First-principles data

[r²SCAN] Cs₂₄Cr₇O₂₄(AsO₄) (P1, #1) (remark: the magnetic order is undecided): net magnetization = 0.05 μB/atom
[r²SCAN] triclinic gadolinium pyrosilicate: theoretical min. direct gap = 4.43 eV
[r2SCAN+rVV10, quasi-harmonic to first order] Rh₂NbGa (I4/mmm, #139): average linear CTE at 300 K (r2SCAN) = 8.7 ppm/°C, linear thermal expansivity α averaged from 300 K to 1000 K using the r2SCAN meta-GGA = 9.1 ppm/°C, mode-averaged Grüneisen parameter at 300 K calculated with the r²SCAN functional = 2.25, αV BT (300 K, r²SCAN) = 6.07 MPa/K
[r2SCAN+rVV10] AuAlSe₂ (P4₂/m, #84): theoretical density = 5.77 g/cc, energy above the convex hull of competing phases = 66 meV atom⁻¹, crystal binding energy relative to isolated atoms = 3.82 eV per atom
[r²SCAN] Sc2CoZn (P4/mmm), (001) surface (remark: on the Sc side of (001), next to Co and Sc): r2SCAN energy of H₂ fragments coadsorbed on neighboring sites = -1.38 eV
[r²SCAN] β-gallium(III) selenide (Cc, #9): electronic contribution to the dielectric constant from r2SCAN = 6.95 [measured: Ga2Se3 (phase not stated): electronic permittivity 8.9]
[r²SCAN] double perovskite Sr₂CaTeO₆ (111) surface: surface energy γ = 1.32 J/m^2
[r²SCAN] triclinic CaGe₂O₅ (110) surface: ionization potential = 6.89 eV
[r²SCAN] Bi8In4Nb3ReO28 (P1): E_form = -1.86 eV per atom
[r²SCAN] TaSb₃O₈ (Pc, #7): E_form = -1.96 eV per atom
[r²SCAN] Cu₂CdSnTe₂S₂ (Fmm2, #42), neutral V(Cu) center: change in total cell magnetization due to one vacancy = 0.00 μ_B
[HSE] Pb₃Ti₂O₇ (Cmc2₁, #36): theoretical energy band gap = 3.45 eV
[r²SCAN] YHSe (P-6m2): bulk modulus = 87 GPa
[r²SCAN] Sr₅LaO₆ (131) surface (C2/m, #12): work function φ = 3.00 eV
[r²SCAN] ZrVC₂ (101̄4) surface (R3̄m, #166): surface energy γ = 1.37 J/m^2
[r²SCAN] Sr₃SiO₅ (tristrontium silicate) (P4/ncc, #130), (100) surface: ionization potential = 3.57 eV
[vdW-DF3-opt2] YAlC (Cmcm), (011) surface: surface energy γ = 1.51 J/m^2
[r²SCAN] Y₃Pt₂Ga₉ (001) surface (Immm, #71): work function φ = 3.89 eV
[the study of doping limits (r2SCAN, against HSE06's band edges)] orthorhombic calcium titanate (Pnma, #62): upper limit of the Fermi level under n-type doping, measured down from the CBM = -1.00 eV, p-type doping limit above the VBM = 1.29 eV, doping limit (lesser of n-type and p-type) = -1.00 eV
[r2SCAN0] Ba24TiSi7O40 (I-4m2): E_form = -3.19 eV per atom
[r²SCAN] CaAcZn₂ (321) surface (Fm3̄m, #225) (remark: perhaps lowered by a distortion): surface energy γ = 0.84 J/m^2
[r2SCAN+rVV10] Cu₂MgSiTe₃S (Cm, #8): theoretical density = 4.96 g/cc, energy above the convex hull of competing phases = 87 meV atom⁻¹, crystal binding energy relative to isolated atoms = 3.61 eV per atom
[HSE] ErCuW2O8 (P-1), neutral O vacancy, O-rich: energy of formation = 4.45 eV
[r²SCAN] Sc₃AgGa₂ (P3̄m1, #164): net magnetization = 0.00 μB/atom